{"compound": "Na₃IrCl₆", "space_group": "P2₁/c", "system": "193Ir Mössbauer parameters", "method": "r²SCAN", "quadrupole splitting (Ir) [mm/s]": -0.20, "field gradient Vzz (Ir) [×10²¹ V/m²]": -1.21, "field gradient's asymmetry (Ir)": 0.63}
{"compound": "Hf₂MoIr", "space_group": "P4/mmm", "system": "193Ir Mössbauer parameters", "method": "r²SCAN", "quadrupole splitting (Ir) [mm/s]": -3.61, "field gradient Vzz (Ir) [×10²¹ V/m²]": -23.4, "field gradient's asymmetry (Ir)": 0.00}
{"compound": "Ba3MgIr2O9", "space_group": "P-3m1", "system": "193Ir Mössbauer spectrum", "method": "r²SCAN", "quadrupole splitting (Ir) [mm/s]": -0.36, "field gradient Vzz (Ir) [×10²¹ V/m²]": -2.34, "field gradient's asymmetry (Ir)": 0.00}
{"compound": "Sc5Cu4Au", "space_group": "P4/mmm", "system": "197Au Mössbauer spectrum", "method": "r²SCAN", "quadrupole splitting (Au) [mm/s]": -1.22, "field gradient Vzz (Au) [×10²¹ V/m²]": -11.5, "field gradient's asymmetry (Au)": 0.00}
{"compound": "RhIr", "space_group": "I4₁/amd", "system": "193Ir Mössbauer parameters", "method": "r²SCAN", "quadrupole splitting (Ir) [mm/s]": -0.21, "field gradient Vzz (Ir) [×10²¹ V/m²]": -1.39, "field gradient's asymmetry (Ir)": 0.00}
{"compound": "AuPaBr₆", "space_group": "P1̄", "system": "197Au Mössbauer parameters", "method": "r2SCAN+rVV10", "quadrupole splitting (Au) [mm/s]": -3.50, "field gradient Vzz (Au) [×10²¹ V/m²]": -32.4, "field gradient's asymmetry (Au)": 0.34}
{"compound": "Y₇Au₂Se₂", "space_group": "Imm2", "system": "197Au Mössbauer parameters", "method": "r²SCAN", "quadrupole splitting (Au) [mm/s]": 2.08, "field gradient Vzz (Au) [×10²¹ V/m²]": 18.3, "field gradient's asymmetry (Au)": 0.67}
{"compound": "Sr₂Ag₃AuSb₄", "space_group": "P4̄m2", "system": "197Au Mössbauer parameters", "method": "r2SCAN+rVV10", "quadrupole splitting (Au) [mm/s]": -0.56, "field gradient Vzz (Au) [×10²¹ V/m²]": -5.27, "field gradient's asymmetry (Au)": 0.00}
{"compound": "La₅IrS₄", "space_group": "I4/mmm", "system": "193Ir Mössbauer parameters", "method": "r2SCAN+rVV10", "quadrupole splitting (Ir) [mm/s]": 3.92, "field gradient Vzz (Ir) [×10²¹ V/m²]": 25.4, "field gradient's asymmetry (Ir)": 0.00}
{"compound": "BaAuZn2", "space_group": "R3m", "system": "197Au Mössbauer spectrum", "method": "r²SCAN", "quadrupole splitting (Au) [mm/s]": 3.46, "field gradient Vzz (Au) [×10²¹ V/m²]": 32.6, "field gradient's asymmetry (Au)": 0.00}
{"compound": "LaIrAuSn₂", "space_group": "P2₁/m", "system": "197Au Mössbauer parameters", "method": "r²SCAN", "quadrupole splitting (Au) [mm/s]": -0.71, "field gradient Vzz (Au) [×10²¹ V/m²]": -6.59, "field gradient's asymmetry (Au)": 0.23}
{"compound": "CaYAuSe3", "space_group": "Pnma", "system": "197Au Mössbauer spectrum", "method": "r²SCAN", "quadrupole splitting (Au) [mm/s]": 2.03, "field gradient Vzz (Au) [×10²¹ V/m²]": 19.1, "field gradient's asymmetry (Au)": 0.10}
{"compound": "Ba2AuIn3Al4", "space_group": "P-4m2", "system": "197Au Mössbauer spectrum", "method": "r²SCAN", "quadrupole splitting (Au) [mm/s]": -1.20, "field gradient Vzz (Au) [×10²¹ V/m²]": -11.3, "field gradient's asymmetry (Au)": 0.00}
{"compound": "Pr₃Au₃Bi₄", "space_group": "I4̄3d", "system": "197Au Mössbauer parameters", "method": "r2SCAN+rVV10", "quadrupole splitting (Au) [mm/s]": -0.15, "field gradient Vzz (Au) [×10²¹ V/m²]": -1.44, "field gradient's asymmetry (Au)": 0.00}
{"compound": "Ca₂Pt₂Au", "space_group": "C2/c", "system": "197Au Mössbauer parameters", "method": "r²SCAN", "quadrupole splitting (Au) [mm/s]": -2.69, "field gradient Vzz (Au) [×10²¹ V/m²]": -25.1, "field gradient's asymmetry (Au)": 0.22}
{"compound": "La₈PdAu₂", "space_group": "C2/m", "system": "197Au Mössbauer parameters", "method": "r²SCAN", "quadrupole splitting (Au) [mm/s]": 2.46, "field gradient Vzz (Au) [×10²¹ V/m²]": 22.6, "field gradient's asymmetry (Au)": 0.39}
{"compound": "Ca5Au2Sb", "space_group": "I4/mcm", "system": "197Au Mössbauer spectrum", "method": "r²SCAN", "quadrupole splitting (Au) [mm/s]": -1.09, "field gradient Vzz (Au) [×10²¹ V/m²]": -10.3, "field gradient's asymmetry (Au)": 0.01}
{"compound": "LaMgAuSi2", "space_group": "I-4m2", "system": "197Au Mössbauer spectrum", "method": "r²SCAN", "quadrupole splitting (Au) [mm/s]": -0.34, "field gradient Vzz (Au) [×10²¹ V/m²]": -3.17, "field gradient's asymmetry (Au)": 0.00}
{"compound": "SrTi₂Ir₂", "space_group": "I4/mmm", "system": "193Ir Mössbauer parameters", "method": "r²SCAN", "quadrupole splitting (Ir) [mm/s]": -5.32, "field gradient Vzz (Ir) [×10²¹ V/m²]": -34.5, "field gradient's asymmetry (Ir)": 0.00}
{"compound": "Ag₃Au", "space_group": "Pmmn", "system": "197Au Mössbauer parameters", "method": "r²SCAN", "quadrupole splitting (Au) [mm/s]": -0.05}
{"compound": "Ni₂AuSe₄", "space_group": "P1̄", "system": "197Au Mössbauer parameters", "method": "r²SCAN", "quadrupole splitting (Au) [mm/s]": 3.01, "field gradient Vzz (Au) [×10²¹ V/m²]": 28.0, "field gradient's asymmetry (Au)": 0.32}
{"compound": "La₄IrAsTe₂", "space_group": "P2/m", "system": "193Ir Mössbauer parameters", "method": "r2SCAN+rVV10", "quadrupole splitting (Ir) [mm/s]": 6.87, "field gradient Vzz (Ir) [×10²¹ V/m²]": 43.7, "field gradient's asymmetry (Ir)": 0.34}
{"compound": "Y₂IrB₆", "space_group": "Pbam", "system": "193Ir Mössbauer parameters", "method": "r²SCAN", "quadrupole splitting (Ir) [mm/s]": -1.26, "field gradient Vzz (Ir) [×10²¹ V/m²]": -8.15, "field gradient's asymmetry (Ir)": 0.15}
{"compound": "Cs₃AuIBr", "space_group": "P2₁/m", "system": "197Au Mössbauer parameters", "method": "r2SCAN+rVV10", "quadrupole splitting (Au) [mm/s]": 2.81, "field gradient Vzz (Au) [×10²¹ V/m²]": 23.1, "field gradient's asymmetry (Au)": 0.97}